Simulation summary

- S in place of an interfacial Al atom in the Al3Sc(111)/Ti(0001) coincidence cell, most stable site, one solute atom per 0.87 nm², matched at 1:4 surface cells, rotated by 0°, Ti strained by -1.6% and -1.6%: r2SCAN (remark: an idealized interface, with no sites tried inside the Ti) shortest S-Ti distance from the solute 2.46 Å, shortest S-Al distance from the solute 2.65 Å, shortest S-Sc distance from the solute 2.80 Å, Hirshfeld magnetic moment of the S solute 0.00 μB, Voronoi volume of the S solute 16.5 Å³
- S substituting for Si at the coincidence interface of C54 TiSi2(001) with Ta-terminated WC-type TaN(0001), most stable site, one solute atom per 1.38 nm², matched at 7:19 surface cells, rotated by 4.2°, TaN strained by -1.2% and -1.8%, with a the shortest axis and c the longest: r2SCAN (remark: an idealized interface, with no sites tried inside the TaN; the host has moments that may be an artifact) shortest S-Ti distance from the solute 2.42 Å, shortest S-Si distance from the solute 2.47 Å, shortest S-Ta distance from the solute 2.49 Å, Bader charge of the S solute -1.32 e, Voronoi volume of the S solute 14.3 Å³